Computed values

| Compound | Space group | System | Theory | Remark | Isotropic hyperfine parameter a for ²⁷Al [MHz] | ²⁷Al dipolar hyperfine coupling b (A∥ = a_iso + 2b) [MHz] |
|---|---|---|---|---|---|---|
| α-Al2O3 | R-3c | interstitial O next to interstitial O, charge +2, spin 1, about C1 symmetry, nucleus: Al with 6 O at 1.83 to 2.00 Å, 1.86 Å from the atom with the most spin | r²SCAN on HSE06 geometries | the isotropic part lacks core polarization | -8.69 | 0.57 |
| AlN | - | oxygen–vacancy defect pair (O_{N}–V_{N}), charge -1, spin 1/2, about Cs symmetry, nucleus: Al with 4 N at 1.88 to 1.91 Å, 3.44 Å from the atom with the most spin, mean of 2 alike | DD-PBE0 on HSE06 geometries | the isotropic part lacks core polarization | 15.9 | 1.12 |